Calculated properties

When SrHfO3 in P4/mbm is calculated with r²SCAN, the volume is 13.6 Å³ per atom.

We ran SevenNet-0 (machine-learned potential) on PbNb2S in Imm2, No. 44 and found that its volume is 19.4 Å³ per atom.

When GaAlIn2P3As in Pmm2, No. 25 (at a pressure of 1 GPa) is calculated with HSE06@PBE, the calculated band gap is 1.64 eV.

We ran HSE06@PBE on HgPbSSe in P3m1, No. 156 (at a pressure of 2 GPa) (remark: doubtful: the step to a band edge, which was taken from another method's bands, may not hold here) and found that its calculated smallest direct gap is 0.961 eV.

We ran PBEsol on VPrO3 in Pm-3m, No. 221 and found that its magnetic moment is 0.51 μB per atom.

We ran LDA on CaRuO3 in I4/mcm and found that its magnetic moment is 0.19 μB per atom.

When TaW2 in P-3m1, No. 164 (fixed W2Mo cell) is calculated with r²SCAN, the lowest optical phonon at the zone centre (negative if imaginary) is 158.5 cm⁻¹.

We ran PET-OMAD-S (machine-learned potential) on rock-salt thallous bromide (+2.4% uniaxial deformation along [001], cell otherwise fixed) and found that its energy relative to the unstrained cell is 2.777 meV/atom and its uniaxial stress, positive in tension is 0.978 GPa.

When Mo3TaS6Se2 in Imm2, No. 44 (ε_[100] = -2%, uniaxial) is calculated with PBE+D3(BJ), the longest distance from S to its first shell of neighbours is 2.449 Å and the mean transverse strain is 0.345 %.

When Al2GaBAs4 in Pmm2, No. 25 is calculated with LDA, the hole mass (harmonic mean over directions) is 0.200 m_e.

When PdFe in P-3m1 is calculated with PBE, the calculated band gap is 0.00 eV.

When Nb5C2N3 in Immm is calculated with PET-OMAD-S (machine-learned potential), the formation energy is -0.99 eV per atom.

We ran PBE+D3(BJ) on Re4S3Se3Te2 in Pm, No. 6 and found that its volume is 19.6 Å³ per atom.

When Na2ClF in P4/mmm, No. 123 is calculated with LDA, the formation energy is -2.28 eV per atom.

When ordered InP0.5As0.5 in R-3m, No. 166 is calculated with GFN1-xTB (tight binding), the bulk modulus is 96 GPa.

When AlBiLa2O6 in C2/m, No. 12 is calculated with LDA, the electron effective mass is 1.16 electron masses.

When O3-NaCrO2 in R-3m (-1% uniaxial strain along [1-100]) is calculated with MACE-MPA-0+D3(BJ) (machine-learned potential) (remark: not the ground state), the lowest optical phonon at the zone centre (negative if imaginary) is 182.4 cm⁻¹.

When Fe5Si3 in P63/mcm, No. 193 (+1% biaxial strain parallel to (0001)) is calculated with PW91, the density of states within about 0.4 eV of the Fermi level is 0.916 states/eV per atom, the spin polarisation near the Fermi level is -40.94 % and the largest spin moment on one atom is 1.753 μB. In the lab, unstrained Fe5Si3 (Mn5Si3 type, P63/mcm) shows an ordered moment of 1.55 μB (for Fe, other of two inequivalent Fe sites).

When Cd2SnSe2Te in P3m1, No. 156 is calculated with LDA, the density of states within about 0.2 eV of the Fermi level is 0.134 states/eV per atom.

We ran PET-MAD-S 1.6 (machine-learned potential) on Mg4SrBaSb4 in P-3m1, No. 164 and found that its lowest optical phonon at the zone centre (negative if imaginary) is 45.79 cm⁻¹.

When cesium magnesium fluoride in Pm-3m, No. 221 ((001)-plane biaxial strain: +2.4%, cell clamped out of plane) is calculated with HSE06@PBE, the calculated smallest direct gap is 8.803 eV.

When titanium orthosilicate in F-43m, No. 216 is calculated with PBE (remark: doubtful), the formation energy is -2.90 eV per atom.

When Zn2CdS3 in P3m1, No. 156 (-0.8% biaxial strain parallel to (0001)) is calculated with PBE, the calculated smallest direct gap is 1.482 eV.

When GeCSi2O8 in C2, No. 5 is calculated with MACE-MPA-0 (machine-learned potential), the shear modulus (Hill average) is 41.55 GPa, the Young's modulus (Hill average) is 88.31 GPa, the Poisson's ratio (Hill average) is 0.063, the longitudinal speed of sound in a polycrystal is 5.472 km/s, the transverse speed of sound in a polycrystal is 3.738 km/s and the elastic Debye temperature is 522.4 K.